Simulation summary

## Ag$_{5}$Au$_{6}$Bi in Immm
r2SCAN results
per-atom electron population of the occupied Ag(4d) states: 9.9
Ag 4d-band center vs. E$_{F}$ (occupied states): -4.63 eV
per-atom electron population of the occupied Au(5d) states: 9.8
Au 5d-band center vs. E$_{F}$ (occupied states): -4.29 eV
per-atom electron population of the occupied Bi(6s) states: 1.9
Bi 6s-band center vs. E$_{F}$ (occupied states): -11.09 eV